First-principles data

compound; symmetry; theory; remark; ΔE_mix vs. I4/mmm Zr2N2O and I4/mmm Ti2N2O [meV per atom]
ZrTi3N4O2; Amm2; HSE06; doubtful: it includes the strain energy of another functional's geometry; 24.95